| Formula | System | Method | Remark | Intrinsic coercive field from the path's steepest slope (forward) [MV/cm] | Intrinsic coercive field from the path's steepest slope (backward) [MV/cm] |
|---|---|---|---|---|---|
| Be-Sn co-doped wurtzite AlN with 4.17% Be and 4.17% Sn on the cation sites | 0 GPa, one Al$_{44}$Be$_2$Sn$_2$N$_{48}$ quasirandom supercell, spatially uniform +P to −P switching through P6_3/mmc | DFT-LDA | the same calculation in r2SCAN+rVV10 missed its lab check; real films switch at far lower fields | 27.5 | 28.0 |
| polar orthorhombic ZrO$_2$ (space group 29) with cation-site Zn at 3.12% and compensating O vacancies on 1.56% of the O sublattice | (001)-oriented film at -2% epitaxial strain, biaxial, one Zr$_{31}$ZnO$_{63}$ special quasirandom structure, uniform switching in which polar layers become spacers and vice versa | r2SCAN+rVV10 | this method missed its lab check; real films switch at far lower fields | 9.4 | 7.6 |
| Hf$_{0.5}$Zr$_{0.5}$O$_2$:Ti (Pca2₁, Ti on 12.5% of cation sites) | film orientation (001), biaxial strain 0%, one Hf$_{14}$Zr$_{14}$Ti$_4$O$_{64}$ SQS, switching path: uniform, via Pbcm, oxygen through the cation planes | DFT (PBEsol) | the same calculation in r2SCAN+rVV10 missed its lab check; real films switch at far lower fields | 14.2 | 14.3 |
| polar orthorhombic (Pca21) ZrO2 with La on 6.25% of the cation sites and compensating vacancies on 1.56% of the O sites | (111) film at -3% biaxial strain, one quasi-random Zr30La2O63 cell, uniform polarization reversal with oxygen crossing the cation planes, through Pbcm | r2SCAN meta-GGA | the same calculation in r2SCAN+rVV10 missed its lab check; real films switch at far lower fields | 12.3 | 12.8 |
| wurtzite GaN with Lu on 33.3% of the cation sites | (0001) film at +3% biaxial strain, one quasi-random Ga32Lu16N48 cell, uniform polarization reversal through the layered hexagonal structure | r2SCAN+rVV10 | this method missed its lab check; real films switch at far lower fields | 19.5 | 19.5 |
| wurtzite AlN with Sr on 4.17% of the cation sites and Ti on 4.17% of the cation sites | stress-free, one quasi-random Al44Sr2Ti2N48 cell, uniform polarization reversal through the layered hexagonal structure | DFT (PBEsol) | the same calculation in r2SCAN+rVV10 missed its lab check; real films switch at far lower fields | 25.6 | 26.1 |